MnSnSe4, V_Se^{×} center (next to 1 Mn and 2 Sn) in a sheet, calculated in a cell of 36 atoms; HSE (remark: doubtful); net spin moment of the cell: 18.02 μB
Co2Al3Ga in Pn-3m; GGA-PBEsol; energy of formation: -0.27 eV/atom